Relaxed structures from a DFT study of a Si vacancy near the interface of HfO2/SiO2 on Si(001)

They can include metastable forms and reference structures, such as a clean host or a free molecule. Learned potentials proposed many of the starting structures, and made any amorphous part.

A periodic cell (H4Hf33O130Si121), relaxed in HSE06:
288
Lattice="10.8885 0 0 0 10.8885 0 1.0762 -0.3654 37.9438" pbc="T T T"
O 2.833 2.692 0.186
O 8.293 8.094 0.24
Si 4.003 3.821 0.323
Si 9.439 9.242 0.293
Si 1.567 1.702 0.444
Si 1.976 7.029 0.392
Si 7.173 6.955 0.522
Si 4.074 9.37 0.461
Si 7.478 1.773 0.599
Si 9.142 3.549 0.649
Si 0.212 8.116 1.574
Si 2.794 0.028 1.654
Si 8.448 -0.009 1.743
Si 5.644 2.75 1.693
Si 2.978 5.433 1.746
Si 8.27 5.361 1.829
Si 5.601 8.169 1.777
Si 0.068 2.733 1.879
Si 4.232 1.357 3.015
Si 9.746 6.768 3.031
Si 1.499 9.498 3.029
Si 1.501 4.138 3.112
Si 4.308 6.765 3.148
Si 6.995 9.552 3.085
Si 9.748 1.268 3.221
Si 6.9 4.074 3.195
Si 5.589 0.008 4.427
Si 2.888 2.727 4.403
Si 2.878 8.145 4.409
Si 8.361 8.135 4.4
Si 8.325 2.681 4.483
Si 0.139 5.456 4.503
Si 0.224 10.81 4.514
Si 5.606 5.432 4.562
Si 1.565 1.36 5.803
Si 6.94 1.36 5.824
Si 4.213 4.058 5.838
Si 1.532 6.802 5.811
Si 7.017 6.794 5.839
Si 4.245 9.498 5.788
Si 9.699 9.473 5.807
Si 9.656 4.065 5.883
Si 8.333 -0.019 7.119
Si 2.904 -0.01 7.152
Si 0.217 2.716 7.194
Si 5.583 2.716 7.198
Si 2.879 5.44 7.182
Si 5.63 8.146 7.163
Si 11.045 8.12 7.165
Si 8.248 5.402 7.292
Si 4.269 1.325 8.533
Si 9.661 1.369 8.481
Si 4.234 6.801 8.543
Si 9.719 6.751 8.546
Si 1.495 9.536 8.472
Si 7.022 9.497 8.491
Si 1.633 4.046 8.592
Si 6.753 4.094 8.719
Si 5.68 -0.033 9.827
Si 10.995 -0.031 9.816
Si 2.896 8.231 9.816
Si 8.293 2.72 9.864
Si 11.114 5.411 9.881
Si 8.35 8.13 9.867
Si 3.085 2.726 9.979
Si 5.298 5.481 10.215
Si 1.566 1.334 11.017
Si 7.013 1.294 11.231
Si 9.686 4.067 11.183
Si 1.623 6.812 11.165
Si 6.945 6.82 11.23
Si 4.347 9.513 11.184
Si 9.694 9.49 11.239
Si 3.302 5.53 12.247
Si 2.946 0.046 12.371
Si 11.119 2.651 12.374
Si 8.328 5.452 12.53
Si 5.641 2.587 12.6
Si 11.132 8.145 12.556
Si 5.716 8.222 12.638
Si 8.334 -0.071 12.684
Si 1.759 4.066 13.45
Si 1.675 9.576 13.732
Si 9.822 1.297 13.839
Si 4.267 1.237 13.91
Si 6.965 4.086 13.911
Si 9.755 6.788 13.877
Si 4.291 6.9 13.968
Si 7.033 9.476 14.172
Si 11.064 5.148 14.868
Si 2.65 2.54 14.972
Si 0.581 0.196 15.116
Si 8.771 2.949 15.064
Si 5.871 5.739 15.249
Si 3.285 8.73 15.187
Si 5.104 10.347 15.239
O 9.958 4.032 15.429
Si 8.274 7.805 15.431
O 1.532 1.465 15.489
O 7.112 6.7 15.701
H 0.924 5.695 16.021
O 3.027 3.359 16.325
O 8.217 2.253 16.432
O 11.262 10.297 16.541
H 5.328 -0.073 16.637
O 5.151 5.392 16.669
O 2.507 8.635 16.661
O 8.92 8.088 16.921
Si 1.321 9.379 17.505
Si 7.903 2.739 17.943
Si 2.601 3.39 17.884
O 6.503 3.542 17.86
O 10.092 5.943 17.939
O 1.097 4.008 18.051
Si 5.34 4.64 18.076
Si 9.816 7.522 18.161
O 11.236 8.287 18.188
O 9.256 3.515 18.418
O 2.667 1.901 18.485
O 3.853 4.19 18.563
Si 10.533 4.526 18.607
O 2.009 10.265 18.671
O 7.533 1.51 18.903
O 5.953 5.562 19.26
Si 2.086 0.782 19.477
O 9.049 7.755 19.601
O 0.58 1.276 19.855
O 6.683 10.109 19.944
Si 7.554 0.579 20.214
O 10.714 4.759 20.183
O 9.142 0.277 20.441
O 2.957 0.644 20.824
Si 6.386 5.204 20.781
Si 10.413 1.052 21.032
O 7.827 4.554 21.07
Si 9.213 8.004 21.199
Hf 6.01 8.825 21.265
O 5.279 4.188 21.424
O 6.378 6.68 21.473
O 7.073 1.25 21.595
O 10.364 8.968 21.604
O 3.259 5.797 21.656
Hf 9.722 4.488 21.803
O 10.054 2.437 21.87
O 4.168 8.263 21.867
O 9.326 6.594 22.05
O 7.861 8.574 22.004
O 1.573 7.743 22.134
O 2.85 3.189 22.157
Si 3.89 4.406 22.184
O 11.072 0.307 22.313
Si 3.032 7.226 22.359
O 5.443 10.279 22.554
Hf 3.135 1.077 22.743
O 11.28 4.831 23.135
Hf 0.713 9.266 23.113
Hf 7.579 6.658 23.303
O 2.612 10 23.255
Hf 6.588 0.884 23.492
O 4.889 1.956 23.549
O 1.593 1.856 23.708
O 3.845 4.634 23.839
O 6.474 5.038 23.819
Hf 10.447 1.576 23.93
O 8.858 4.892 23.927
O 8.414 2.015 23.978
O 3.358 7.246 24.031
O 5.888 7.634 24.034
Hf 4.457 9.229 24.11
Hf 1.848 3.864 24.169
O 11.467 7.86 24.645
Hf 10.425 6.064 24.713
O 10.649 10.649 24.72
O 8.725 7.462 24.767
O 6.227 10.192 24.874
Hf 7.503 3.636 25.008
Hf 5.047 5.949 24.985
O 3.716 0.357 25.065
O 11.008 3.088 25.25
O 1.375 5.516 25.442
O 6.578 1.711 25.5
Hf 4.538 2.211 25.693
O 2.717 3.037 25.883
O 5.586 4.036 25.924
Hf 2.16 7.345 26.002
O 3.712 8.803 26.01
O 6.696 6.299 26.328
O 3.754 6.053 26.501
O 8.619 9.79 26.506
O 9.788 6.024 26.592
Hf 6.838 -0.216 26.736
Hf 8.306 7.603 26.771
Hf 10.537 10.457 26.779
O 1.465 0.8 26.855
O 7.984 3.779 26.906
O 1.286 9.147 26.866
Hf 3.028 10.495 26.906
O 9.934 1.482 27.043
Hf 0.938 2.736 27.154
O 4.696 0.931 27.34
O 6.508 8.863 27.559
Hf 6.51 4.943 27.893
O 9.977 7.954 28.014
O 1.941 6.925 28.058
O 7.258 1.167 28.169
O 10.385 3.939 28.198
O 2.241 3.808 28.316
Hf 8.872 2.522 28.379
O 4.909 3.711 28.47
Hf 3.379 5.492 28.489
O 8.029 6.195 28.539
Hf 9.96 5.884 28.739
O 5.216 6.429 28.84
O 2.779 9.738 28.872
O 10.627 10.35 28.86
Hf 0.833 8.533 28.973
Hf 5.593 1.904 29.201
O 0.918 1.893 29.361
O 7.295 3.486 29.41
Hf 5.764 8.368 29.389
O 5.401 10.519 29.654
O 3.725 1.535 29.896
O 11.064 6.959 30.108
Hf 2.351 2.997 30.203
O 9.262 1.884 30.264
O 2.89 5.13 30.372
O 7.369 8.236 30.38
Hf 3.605 10.394 30.528
Hf 10.888 0.505 30.579
O 9.541 4.657 30.771
O 4.419 8.515 30.904
O 0.901 9.378 30.881
O 5.852 2.51 31.252
Hf 7.924 3.259 31.402
O 1.938 0.867 31.607
O 1.066 3.708 31.672
Si 7.712 8.426 31.945
Si 10.584 4.511 31.985
O 3.514 3.413 32.06
O 7.071 4.933 32.106
Hf 11.16 7.886 32.147
O 9.173 7.864 32.191
O 9.881 0.112 32.277
O 2.401 7.236 32.262
O 7.469 9.969 32.329
Si 4.825 2.615 32.521
Hf 2.52 5.209 32.462
O 7.824 1.726 32.636
O 11.244 5.835 32.617
O 3.203 9.859 32.705
O 6.515 7.604 32.768
Si 8.415 0.265 32.932
O 4.237 1.137 32.881
Si 2.73 0.491 32.999
O 4.733 5.975 32.954
Hf 4.056 7.976 32.969
O 9.789 3.608 33.106
Si 6.381 5.957 33.11
O 5.412 3.312 33.873
O 11.167 8.716 33.95
O 1.909 0.792 34.319
O 2.442 5.225 34.421
O 7.178 5.852 34.528
O 8.266 0.081 34.555
Si 9.986 3.443 34.764
O 3.417 7.635 34.826
O 11.506 2.886 35.121
O 8.794 2.507 35.279
O 9.617 4.909 35.324
O 9.251 7.456 35.274
O 3.477 2.516 35.362
Si 5.1 2.782 35.4
Si 2.446 6.47 35.448
Si 10.743 8.134 35.385
O 6.2 1.57 35.526
Si 1.945 1.943 35.472
Si 8.469 6.059 35.505
Si 7.811 1.246 35.576
O 11.827 6.992 35.737
O 10.784 9.197 36.643
O 5.413 3.766 36.664
O 1.853 1.238 36.928
O 2.86 5.898 36.914
O 7.838 5.994 36.999
O 8.137 0.787 37.079
H 5.799 9.578 37.195
H 10.692 3.6 37.258
O 4.062 7.879 37.933

A periodic cell (H4Hf33O130Si121, charge -1, net moment 1 μB), relaxed in HSE06:
288
Lattice="10.8885 0 0 0 10.8885 0 1.0762 -0.3654 37.9438" pbc="T T T"
O 2.802 2.677 0.167
O 8.262 8.076 0.224
Si 3.975 3.802 0.329
Si 9.408 9.225 0.3
Si 1.541 1.685 0.443
Si 1.944 7.011 0.4
Si 7.144 6.939 0.525
Si 4.043 9.349 0.471
Si 7.446 1.755 0.608
Si 9.109 3.528 0.657
Si 0.177 8.095 1.58
Si 2.76 0.008 1.659
Si 5.606 2.726 1.697
Si 2.947 5.411 1.749
Si 8.411 10.856 1.748
Si 8.235 5.343 1.832
Si 5.569 8.144 1.783
Si 10.927 2.706 1.879
Si 4.199 1.33 3.024
Si 9.711 6.747 3.037
Si 1.461 9.481 3.036
Si 1.476 4.106 3.111
Si 6.963 9.523 3.091
Si 9.714 1.244 3.223
Si 6.854 4.058 3.194
Si 4.268 6.747 3.157
Si 5.55 -0.029 4.432
Si 2.851 2.692 4.416
Si 2.837 8.128 4.418
Si 8.327 8.111 4.414
Si 8.275 2.655 4.47
Si 11.003 5.428 4.489
Si 0.181 10.783 4.526
Si 5.564 5.412 4.57
Si 1.525 1.323 5.822
Si 6.907 1.317 5.818
Si 4.176 4.027 5.845
Si 9.614 4.043 5.842
Si 1.49 6.778 5.812
Si 6.968 6.783 5.848
Si 9.665 9.444 5.83
Si 4.204 9.476 5.806
Si 8.287 -0.056 7.14
Si 2.862 -0.048 7.189
Si 5.559 2.676 7.186
Si 11.019 2.684 7.163
Si 2.834 5.415 7.175
Si 5.577 8.126 7.193
Si 11.01 8.084 7.191
Si 8.239 5.384 7.252
Si 4.247 1.299 8.543
Si 9.628 1.322 8.497
Si 1.491 4.053 8.529
Si 1.487 9.448 8.523
Si 6.961 9.491 8.534
Si 6.808 4.041 8.645
Si 4.201 6.745 8.559
Si 9.648 6.74 8.565
Si 10.954 10.784 9.816
Si 5.63 -0.035 9.899
Si 2.874 2.681 9.85
Si 8.271 2.674 9.889
Si 11.039 5.406 9.907
Si 2.88 8.127 9.91
Si 8.265 8.093 9.911
Si 5.371 5.367 10.085
Si 1.496 1.253 11.036
Si 9.659 4.027 11.21
Si 4.327 9.455 11.24
Si 6.941 1.339 11.305
Si 1.514 6.769 11.254
Si 6.867 6.756 11.28
Si 9.617 9.484 11.263
Si 3.912 3.967 11.559
Si 2.964 0.049 12.4
Si 11.126 2.625 12.399
Si 8.321 5.437 12.558
Si 11.103 8.198 12.58
Si 8.272 -0.068 12.691
Si 5.625 2.722 12.723
Si 5.583 8.086 12.736
Si 1.929 4.089 13.234
Si 9.805 1.269 13.839
Si 1.721 9.567 13.781
Si 9.766 6.795 13.88
Si 4.31 1.235 13.955
Si 7.026 4.136 14.049
Si 4.097 6.752 14.014
Si 6.996 9.427 14.148
Si 11.208 5.167 14.72
Si 2.658 2.571 14.912
Si 0.604 0.216 15.109
Si 8.87 2.992 15.056
Si 3.358 8.681 15.226
O 10.158 4.007 15.313
Si 5.848 5.848 15.271
Si 5.12 10.346 15.269
O 1.503 1.539 15.44
Si 8.285 7.819 15.442
O 7.135 6.732 15.798
H 1.105 5.668 15.874
O 3.001 3.415 16.272
O 8.394 2.299 16.47
O 11.32 10.363 16.575
H 5.407 -0.071 16.657
O 5.155 5.451 16.706
O 2.543 8.657 16.705
O 8.964 8.143 16.924
Si 1.363 9.416 17.516
Si 2.634 3.413 17.838
O 6.579 3.587 17.817
Si 7.982 2.793 17.941
O 10.155 5.994 17.926
O 1.151 4.058 18.082
Si 5.385 4.649 18.059
Si 9.855 7.57 18.151
O 11.262 8.347 18.222
O 2.675 1.911 18.423
O 9.304 3.587 18.481
O 3.912 4.145 18.548
Si 10.592 4.59 18.612
O 2.041 10.28 18.715
O 7.583 1.579 18.921
O 5.978 5.549 19.277
Si 2.114 0.823 19.451
O 9.081 7.771 19.607
O 0.613 1.33 19.852
O 6.72 10.157 19.946
Si 7.59 0.629 20.211
O 10.762 4.842 20.196
O 9.173 0.315 20.461
O 2.991 0.72 20.807
Si 6.398 5.216 20.795
Si 10.452 1.093 21.025
O 7.845 4.589 21.117
Si 9.235 8.028 21.197
Hf 6.035 8.853 21.237
O 5.295 4.202 21.451
O 6.379 6.699 21.48
O 7.096 1.292 21.596
O 10.365 9.008 21.632
O 3.284 5.833 21.659
Hf 9.755 4.528 21.789
O 10.088 2.474 21.875
O 4.196 8.299 21.889
O 7.87 8.587 21.994
O 9.356 6.628 22.069
O 1.596 7.783 22.128
O 2.846 3.235 22.167
Si 3.901 4.438 22.191
O 11.125 0.349 22.304
Si 3.052 7.26 22.36
O 5.49 10.292 22.545
Hf 3.135 1.12 22.723
O 11.296 4.867 23.145
Hf 0.737 9.303 23.111
O 2.64 10.041 23.248
Hf 7.59 6.674 23.293
Hf 6.602 0.913 23.48
O 4.892 1.971 23.543
O 1.61 1.893 23.723
O 3.856 4.662 23.847
O 6.485 5.058 23.831
Hf 10.464 1.61 23.92
O 8.872 4.919 23.938
O 8.43 2.04 23.982
O 3.368 7.273 24.034
O 5.905 7.652 24.049
Hf 4.481 9.253 24.097
Hf 1.861 3.898 24.177
O 11.482 7.894 24.642
O 10.662 -0.208 24.713
Hf 10.433 6.099 24.708
O 8.728 7.487 24.768
O 6.238 10.22 24.872
Hf 7.521 3.662 25.009
Hf 5.061 5.975 24.992
O 3.728 0.383 25.084
O 11.015 3.114 25.254
O 6.586 1.738 25.495
O 1.38 5.547 25.451
Hf 4.547 2.233 25.688
O 2.729 3.066 25.892
O 5.6 4.06 25.936
Hf 2.172 7.374 26
O 3.725 8.829 26.006
O 6.703 6.325 26.34
O 3.762 6.078 26.504
O 8.63 9.812 26.504
O 9.794 6.051 26.591
Hf 6.851 -0.19 26.73
Hf 8.312 7.624 26.768
Hf 10.549 10.482 26.771
O 1.475 0.823 26.857
O 7.994 3.801 26.912
O 1.296 9.171 26.867
Hf 3.042 10.519 26.906
O 9.941 1.504 27.046
Hf 0.945 2.758 27.151
O 4.707 0.961 27.346
O 6.513 8.893 27.56
Hf 6.515 4.961 27.895
O 9.982 7.975 28.017
O 1.951 6.951 28.06
O 7.266 1.189 28.168
O 10.392 3.96 28.198
O 2.241 3.831 28.317
Hf 8.88 2.543 28.381
O 4.911 3.737 28.478
Hf 3.384 5.513 28.49
O 8.035 6.212 28.543
Hf 9.965 5.904 28.736
O 5.218 6.453 28.843
O 2.786 9.759 28.878
O 10.633 10.371 28.855
Hf 0.837 8.552 28.974
Hf 5.596 1.924 29.199
O 0.917 1.912 29.36
O 7.297 3.5 29.412
Hf 5.763 8.39 29.386
O 5.408 10.544 29.66
O 3.725 1.556 29.893
O 11.069 6.973 30.106
Hf 2.351 3.017 30.2
O 9.264 1.901 30.265
O 2.89 5.149 30.372
O 7.365 8.247 30.376
Hf 3.612 10.417 30.532
Hf 10.888 0.521 30.577
O 9.537 4.671 30.771
O 4.423 8.536 30.907
O 0.891 9.392 30.883
O 5.848 2.526 31.253
Hf 7.923 3.272 31.404
O 1.935 0.878 31.601
O 1.062 3.722 31.669
Si 7.707 8.434 31.942
Si 10.579 4.523 31.986
O 3.509 3.426 32.058
O 7.062 4.945 32.1
Hf 11.154 7.899 32.149
O 9.167 7.87 32.184
O 9.877 0.123 32.272
O 2.395 7.251 32.261
O 7.466 9.978 32.322
Si 4.819 2.627 32.521
Hf 2.515 5.222 32.46
O 7.819 1.733 32.629
O 11.239 5.847 32.616
O 3.195 9.869 32.706
O 6.511 7.615 32.766
Si 8.411 0.273 32.929
O 4.23 1.146 32.869
O 4.725 5.988 32.947
Si 2.721 0.502 32.996
Hf 4.047 7.988 32.973
O 9.781 3.617 33.102
Si 6.372 5.967 33.106
O 5.4 3.32 33.875
O 11.147 8.726 33.951
O 1.892 0.799 34.309
O 2.438 5.23 34.416
O 8.257 0.086 34.548
O 7.164 5.855 34.524
Si 9.973 3.446 34.765
O 3.407 7.637 34.824
O 11.494 2.89 35.114
O 8.778 2.508 35.268
O 9.603 4.911 35.319
O 9.233 7.455 35.265
O 3.462 2.514 35.351
Si 5.084 2.782 35.402
Si 2.433 6.471 35.45
Si 10.724 8.136 35.386
O 6.185 1.567 35.512
Si 1.93 1.943 35.472
Si 8.452 6.059 35.507
Si 7.797 1.246 35.574
O 11.812 6.991 35.718
O 10.762 9.188 36.647
O 5.394 3.757 36.668
O 1.832 1.228 36.917
O 2.833 5.89 36.91
O 7.814 5.985 36.993
O 8.119 0.785 37.074
H 5.766 9.556 37.203
H 10.646 3.569 37.258
O 4.032 7.858 37.934

A periodic cell (H4Hf33O130Si121), relaxed in HSE06:
288
Lattice="10.8885 0 0 0 10.8885 0 1.0762 -0.3654 37.9438" pbc="T T T"
O 2.807 2.705 0.176
O 8.267 8.104 0.231
Si 3.981 3.828 0.313
Si 9.418 9.248 0.284
Si 1.546 1.71 0.435
Si 1.954 7.035 0.386
Si 7.152 6.961 0.512
Si 4.051 9.378 0.452
Si 7.458 1.78 0.593
Si 9.12 3.556 0.641
Si 2.772 0.037 1.644
Si 0.187 8.12 1.564
Si 8.426 -0.004 1.735
Si 5.617 2.756 1.68
Si 2.958 5.44 1.739
Si 8.247 5.369 1.82
Si 5.579 8.176 1.766
Si 10.935 2.739 1.869
Si 4.211 1.362 3.008
Si 9.721 6.776 3.023
Si 1.472 9.509 3.014
Si 1.479 4.145 3.101
Si 4.283 6.776 3.139
Si 6.973 9.556 3.076
Si 9.724 1.276 3.21
Si 6.864 4.086 3.177
Si 5.566 0.008 4.419
Si 2.865 2.733 4.391
Si 8.338 8.142 4.396
Si 2.85 8.159 4.391
Si 8.283 2.685 4.453
Si 11.002 5.462 4.489
Si 0.198 10.815 4.503
Si 5.583 5.446 4.553
Si 1.54 1.364 5.788
Si 6.923 1.357 5.811
Si 4.191 4.067 5.823
Si 9.6 4.074 5.841
Si 1.505 6.821 5.79
Si 6.99 6.808 5.839
Si 4.221 9.499 5.779
Si 9.675 9.48 5.804
Si 2.88 -0.005 7.141
Si 8.309 -0.02 7.124
Si 11.023 2.707 7.131
Si 2.857 5.465 7.147
Si 5.575 2.728 7.173
Si 11.023 8.129 7.162
Si 5.602 8.156 7.17
Si 8.225 5.409 7.28
Si 4.275 1.329 8.5
Si 9.639 1.364 8.489
Si 1.5 4.098 8.469
Si 4.216 6.796 8.544
Si 9.68 6.771 8.54
Si 1.482 9.538 8.472
Si 6.987 9.517 8.51
Si 6.748 4.084 8.706
Si 2.861 2.695 9.737
Si 10.979 -0.043 9.823
Si 2.889 8.235 9.816
Si 5.668 0.008 9.864
Si 8.28 2.719 9.876
Si 11.075 5.434 9.873
Si 8.306 8.122 9.878
Si 5.275 5.439 10.189
Si 1.546 1.322 11.038
Si 9.682 4.066 11.187
Si 1.634 6.792 11.157
Si 6.924 6.775 11.242
Si 4.347 9.514 11.188
Si 9.691 9.459 11.248
Si 7.029 1.311 11.285
Si 3.306 5.489 12.226
Si 2.989 0.075 12.387
Si 11.115 2.653 12.386
Si 8.345 5.444 12.558
Si 11.155 8.129 12.556
Si 5.722 8.21 12.636
Si 8.358 -0.08 12.684
Si 5.795 2.596 12.791
Si 1.786 4.038 13.45
Si 1.707 9.574 13.719
Si 9.842 1.29 13.859
Si 9.787 6.77 13.898
Si 4.327 1.226 13.963
Si 7.098 4.088 14.049
Si 4.316 6.855 13.951
Si 7.056 9.463 14.166
Si 11.138 5.15 14.892
Si 2.682 2.52 14.986
Si 0.609 0.179 15.114
Si 8.879 2.953 15.141
Si 3.302 8.69 15.174
Si 5.908 5.742 15.276
Si 5.121 10.297 15.258
Si 8.302 7.813 15.439
O 1.564 1.444 15.495
O 10.104 3.999 15.507
O 7.111 6.746 15.734
H 1.022 5.742 16.007
O 3.03 3.366 16.33
O 8.336 2.214 16.494
O 11.285 10.279 16.538
O 2.519 8.61 16.648
O 5.155 5.414 16.684
H 5.351 10.723 16.669
O 8.956 8.098 16.925
Si 1.346 9.366 17.502
O 6.558 3.563 17.803
Si 2.627 3.386 17.895
O 10.12 5.945 17.938
Si 7.946 2.745 17.97
O 1.133 4.019 18.085
Si 5.376 4.633 18.071
Si 9.842 7.524 18.167
O 11.265 8.284 18.203
O 2.685 1.892 18.483
O 9.285 3.528 18.474
O 3.899 4.16 18.568
Si 10.566 4.54 18.629
O 2.042 10.255 18.661
O 7.52 1.546 18.943
O 5.987 5.54 19.264
Si 2.106 0.77 19.473
O 9.067 7.75 19.603
O 0.598 1.26 19.85
O 6.692 10.115 19.951
Si 7.564 0.583 20.229
O 10.745 4.794 20.202
O 9.154 0.281 20.433
O 2.972 0.638 20.825
Si 6.399 5.198 20.793
Si 10.428 1.049 21.026
O 7.839 4.552 21.092
Si 9.223 8.002 21.201
Hf 6.017 8.827 21.268
O 5.288 4.184 21.431
O 6.384 6.678 21.475
O 7.093 1.242 21.617
O 10.371 8.971 21.607
O 3.268 5.795 21.658
Hf 9.738 4.49 21.807
O 10.071 2.438 21.862
O 4.175 8.262 21.866
O 7.868 8.571 22.003
O 9.337 6.596 22.058
O 1.58 7.742 22.134
O 2.858 3.186 22.158
Si 3.897 4.403 22.187
O 11.084 0.307 22.311
Si 3.039 7.224 22.359
O 5.45 10.278 22.559
Hf 3.144 1.076 22.744
O 11.289 4.831 23.143
Hf 0.721 9.266 23.114
Hf 7.587 6.656 23.303
O 2.619 9.998 23.258
Hf 6.595 0.879 23.505
O 4.897 1.955 23.554
O 1.602 1.855 23.711
O 3.85 4.632 23.841
O 6.481 5.037 23.822
Hf 10.455 1.575 23.926
O 8.866 4.892 23.931
O 8.423 2.016 23.984
O 3.364 7.245 24.032
O 5.895 7.633 24.034
Hf 4.462 9.226 24.113
Hf 1.856 3.862 24.174
O 11.473 7.86 24.646
Hf 10.43 6.065 24.717
O 10.653 10.649 24.719
O 8.729 7.462 24.769
O 6.23 10.188 24.882
Hf 7.512 3.636 25.009
Hf 5.052 5.949 24.986
O 3.721 0.357 25.067
O 11.013 3.085 25.25
O 1.38 5.514 25.448
O 6.585 1.709 25.508
Hf 4.544 2.212 25.695
O 2.723 3.036 25.887
O 5.593 4.035 25.925
Hf 2.164 7.345 26.004
O 3.716 8.802 26.012
O 6.698 6.3 26.329
O 3.759 6.053 26.502
O 8.621 9.79 26.509
O 9.79 6.024 26.594
Hf 6.841 -0.217 26.743
Hf 8.307 7.603 26.772
Hf 10.539 10.458 26.778
O 1.467 0.799 26.855
O 7.988 3.78 26.908
O 1.288 9.147 26.866
Hf 3.03 10.496 26.906
O 9.935 1.482 27.045
Hf 0.939 2.735 27.154
O 4.698 0.931 27.343
O 6.511 8.861 27.562
Hf 6.511 4.943 27.892
O 9.979 7.953 28.015
O 1.945 6.926 28.059
O 7.26 1.166 28.174
O 10.387 3.939 28.199
O 2.24 3.807 28.317
Hf 8.874 2.523 28.38
O 4.908 3.711 28.467
Hf 3.38 5.49 28.489
O 8.029 6.195 28.54
Hf 9.96 5.883 28.74
O 5.216 6.428 28.842
O 2.778 9.739 28.872
O 10.626 10.35 28.859
Hf 0.834 8.533 28.972
Hf 5.592 1.904 29.2
O 0.915 1.891 29.359
O 7.293 3.485 29.41
Hf 5.761 8.366 29.388
O 5.4 10.519 29.654
O 3.723 1.536 29.896
O 11.065 6.958 30.108
Hf 2.347 2.996 30.202
O 9.261 1.887 30.266
O 2.888 5.13 30.372
O 7.366 8.235 30.378
Hf 3.604 10.396 30.526
Hf 10.885 0.504 30.578
O 9.536 4.661 30.766
O 4.415 8.515 30.903
O 0.896 9.379 30.88
O 5.846 2.513 31.251
Hf 7.92 3.26 31.4
O 1.934 0.868 31.603
O 1.059 3.709 31.668
Si 7.707 8.424 31.943
Si 10.578 4.513 31.98
O 3.506 3.411 32.06
O 7.064 4.934 32.1
Hf 11.154 7.886 32.143
O 9.166 7.862 32.19
O 9.875 0.111 32.275
O 2.394 7.237 32.26
O 7.463 9.968 32.326
Si 4.819 2.616 32.518
Hf 2.513 5.21 32.458
O 7.816 1.725 32.633
O 11.237 5.835 32.615
O 3.198 9.86 32.703
O 6.508 7.604 32.764
Si 8.409 0.264 32.929
O 4.232 1.138 32.88
O 4.725 5.975 32.949
Si 2.725 0.492 32.996
Hf 4.049 7.976 32.966
O 9.777 3.611 33.099
Si 6.372 5.957 33.104
O 5.404 3.317 33.868
O 11.159 8.719 33.945
O 1.899 0.794 34.312
O 2.433 5.226 34.418
O 7.168 5.851 34.522
O 8.255 0.082 34.552
Si 9.973 3.445 34.757
O 3.409 7.636 34.823
O 11.494 2.889 35.112
O 8.781 2.51 35.272
O 9.607 4.911 35.317
O 9.24 7.458 35.267
O 3.464 2.519 35.355
Si 5.087 2.786 35.394
Si 2.434 6.472 35.443
Si 10.732 8.137 35.378
O 6.187 1.574 35.522
Si 1.932 1.946 35.463
Si 8.458 6.06 35.498
Si 7.798 1.249 35.569
O 11.816 6.996 35.733
O 10.768 9.202 36.635
O 5.396 3.772 36.657
O 1.834 1.242 36.919
O 2.845 5.899 36.91
O 7.824 5.997 36.99
O 8.122 0.792 37.073
H 10.67 3.605 37.249
H 5.775 9.584 37.185
O 4.037 7.887 37.928
